a-InGaZnO (In:Ga:Zn = 10:1:1), In atom (bonded to 6 O at 2.09 to 2.42 Å), quenched sample no. 1, free of defects | r2SCAN with semicore states (remark: such values missed their lab check, which had only other elements; a learned potential made the glass) | quadrupole coupling C_Q of ¹¹⁵In: 117 MHz
Al(dmap)(CH3) adsorbed on Al/Ni-terminated NiAl(110), dmap: 1-dimethylamino-2-propoxide | rev-vdW-DF2 | shortest bond from adsorbate Al to surface Ni: 2.37 Å | shortest bond from adsorbate Al to surface Al: 2.88 Å | shortest bond from adsorbate O to surface Al: 1.94 Å | Al-C bond length within the adsorbate: 1.99 Å | longest C-C bond length within the adsorbate: 1.53 Å | Al-O bond length within the adsorbate: 1.86 Å
a-InGaZnO (In:Ga:Zn = 3:1:2), O atom (bonded to 2 In and 2 Zn; 2.98 Å from the defect) at interstitial H (charge -1; as H on metal; nearest metals In at 1.8 Å, In at 2.0 Å, In at 2.8 Å, In at 3.0 Å and In at 3.4 Å) | HSE06 on r2SCAN geometries (remark: such values missed their lab check; a learned potential made the glass; usually not the lowest form at this charge; includes a lasting rearrangement of the glass) | quadrupole coupling C_Q of ¹⁷O: -2.70 MHz
hydroxylated monoclinic HfO<sub>2</sub>(-111) surface (2.3 terminal OH/nm², 2.3 bridging OH/nm²), C atom (bonded to 2 H and 2 C; C-C 1.53 to 1.54 Å) of intact adsorbed BuPO3H2, coverage = 0.76/nm2 | r2SCAN ΔSCF on r2SCAN+rVV10 geometries (remark: not checked against measurements; at best metastable, as a reacted form is lower) | core-level C 1s binding-energy shift (relative to C bonded to 2 H and 2 C in gaseous BuPO3H2, 1.52 and 1.53 Å from its heavy neighbours): -0.63 eV | initial-state part of the C 1s shift (relative to C bonded to 2 H and 2 C in gaseous BuPO3H2, 1.52 and 1.53 Å from its heavy neighbours): 0.26 eV | final-state (screening) part of the C 1s shift (relative to C bonded to 2 H and 2 C in gaseous BuPO3H2, 1.52 and 1.53 Å from its heavy neighbours): -0.89 eV
amorphous In-Ga-O with In:Ga = 1:5, O atom (bonded to 1 In and 2 Ga at 1.84 to 2.10 Å) (the lower in coupling of 2 such), quenched sample no. 2, free of defects | r2SCAN meta-GGA (remark: such values missed their lab check; a learned potential made the glass) | quadrupole coupling C_Q of ¹⁷O: 3.01 MHz | field-gradient asymmetry η: 0.56
the gas-phase dissociative electron attachment e⁻ + Ir(O)H → IrO⁻ + H | r2SCAN-D4//ωB97X-D3(BJ) (remark: not checked against measurements) | thermochemical threshold energy at 0 K: 1.11 eV
amorphous As2Se3, reaction As-Se + H2O → As-OH + H-Se of one molecule with one As-Se bond, at one 2.4 Å bond picked as typical, with the attacked As bonded to 3 Se, and the leaving Se to 1 Se and 1 As at an angle of 97° to the bond | transition-state theory on r2SCAN+rVV10 (remark: not checked against measurements; a learned potential made the glass; no tunnelling or back reaction) | log10 of the prefactor in s⁻¹ (including the zero-point term, 25 °C): 14.0 | log10 of the rate constant in s⁻¹ (once the molecule is beside the bond, 400 °C): -0.4 | log10 of the rate per bond in s⁻¹ (in equilibrium with the gas at 1 bar, 400 °C): -3.5 | log10 of the prefactor in s⁻¹ (including the zero-point term, 400 °C): 12.7 | log10 of the rate constant in s⁻¹ (once the molecule is beside the bond, 900 °C): 4.7 | log10 of the rate per bond in s⁻¹ (in equilibrium with the gas at 1 bar, 900 °C): 0.4
the reaction BH2OC(CH3)(CHC(CH3)(O))* → acac* + BH2* on Mo(321), acac: acetylacetonate | rev-vdW-DF2 | B-O distance in the transition state (breaking bond): 2.00 Å | magnitude of the transition state's imaginary frequency (rigid slab): 247 cm-1 | net Bader charge on the adsorbate in the transition state: -1.81 e | zero-point correction to the forward barrier: -0.03 eV
amorphous Si3N4 with 4.3 NH2 and 4.3 NH per nm², reaction N-H* + Ru(EtCp)2 → N-Ru(EtCp)* + EtCpH (Ru(EtCp)2 = bis(ethylcyclopentadienyl)ruthenium) at a full inhibitor layer of benzoic acid (bound by PhCOOH + NH2* → C7H5O2* + NH3; 4.3 per nm²), less one molecule per cell,, 1.16 nm² cell, gas at 10 Pa | transition-state theory on optB88-vdW//r2SCAN+rVV10 (remark: not checked against measurements; from a constrained structure, not a true saddle; its edge-sharing tetrahedra may be unusually reactive; one patch of a glass that a learned potential made; the slab has a lower form; with estimated vibrations) | Arrhenius activation energy of the reaction from the adsorbed state (250 °C): 5.25 eV | log10 of the rate constant of the reaction from the adsorbed state in s⁻¹ (250 °C): -37.7 | log10 of the reaction probability per collision (250 °C): -46.9
amorphous In-Ga-Zn oxide (In:Ga:Zn = 2:3:1), O atom (bonded to 2 In and 2 Ga; 3.76 Å from the defect) at interstitial H (charge -1; as H on metal; nearest metals In at 1.8 Å, In at 2.1 Å, Ga at 2.9 Å, In at 3.0 Å and Ga at 3.4 Å) | r2SCAN meta-GGA (remark: such values missed their lab check; a learned potential made the glass; usually not the lowest form at this charge) | quadrupole coupling C_Q of ¹⁷O: -1.67 MHz | field-gradient asymmetry η: 0.77
the fcc Cu(111) / Lu-terminated CrB-type LuSi(010) junction, listed from the bottom up, matched at 6:2 surface cells, strained by up to 3%, close-packed rows parallel | DFT (PBEsol) (remark: the same calculation in r2SCAN missed its lab check; an idealized interface) | work of adhesion (between the lower Cu and the upper LuSi): 2.44 J/m²
hexagonal pentatitanium trisilicide (P6<sub>3</sub>/mcm, #193), Cu atom occupying a Ti lattice site, lowest-energy inequivalent site | r2SCAN meta-GGA (remark: not checked against measurements) | solution energy (against bulk Cu and bulk Ti): 1.75 eV
the gas-phase dissociation GeMe2(iPr)⁺ → GeMe(iPr) + CH3⁺ | ωB97M-V//ωB97X-D3(BJ) (remark: not checked against measurements) | dissociation energy at 0 K: 5.66 eV
the aqueous cleavage of the Si-Si bond of SiH(SiH3)2-SiH3 (a cluster model of silicon) by HF with acetic acid, 3 further explicit waters, etchant at 1 mol/L, its parts already together, associative path | B3LYP-D4/C-PCM (remark: this method missed its lab check) | Gibbs energy rise at 25 °C (between the two points that set ωB97M-V's barrier): 140.7 kJ/mol
one N atom replacing one O atom in a-InGaZnO<sub>4</sub> cooled at a rate of 3 K ps⁻¹, first shell of the O site before the defect is introduced: Zn at 1.99 Å, In at 2.03 and 2.05 Å | DD-PBE0 (remark: a learned potential made the glass; not checked against measurements, and a related check on crystals missed; one site in one model) | transition level below conduction band (+1/-1): 1.37 eV | transition level above valence band (+1/-1): 2.30 eV
the Σ17 (410)[001] symmetric tilt grain boundary in fcc Ir | LAK + Landauer transport (remark: the same calculation in r2SCAN missed its lab check) | specific resistance: 0.655 fΩ m² | mean electron reflection probability: 56.8 % | Landauer conductance per area: 0.8673 ×10¹⁵ S/m²